Computed values

| crystal | space group | functional | direct absorption at 589 nm [per μm] |
|---|---|---|---|
| SnK$_{3}$Te$_{3}$ | P2$_{1}$/c | r²SCAN+rVV10 shifted to the HSE06 gap | 4.7 |
| Rb2US4 | I4/mmm | r²SCAN+rVV10 shifted to the HSE06 gap | 23 |
| Li4GdTcO6 | C2 | r²SCAN shifted to the HSE06 gap | 14 |
| MoZr$_{2}$O$_{6}$ | P-1 | r²SCAN+U shifted to the HSE06 gap | 7.6 |